DFT results

Sc2RuCo (Fm-3m), (110) surface, 4.4 Å film | HSE12s | work function: 3.32 eV
HfZrSn₂Se₈ (P-3m1), point defect P_Se (site 2 of 4), 1 out of 24 | rev-vdW-DF2 (remark: doubtful: the moment doesn't fit the electron count, so bands are partly filled on this k-mesh) | total spin moment per cell: 0.715 Bohr magnetons | largest on-site spin moment: 0.066 Bohr magnetons
Ba₃MgAg₂ (P4/mmm) | GGA-PBEsol (remark: without LO-TO splitting) | highest-frequency Γ mode without LO–TO splitting: 147 cm⁻¹
In₃NPAs (Cm), point defect O_P (site 1 of 2), 1 out of 6 | GAM (remark: doubtful: it includes the strain energy of another functional's geometry) | ΔE_sub: -1.31 eV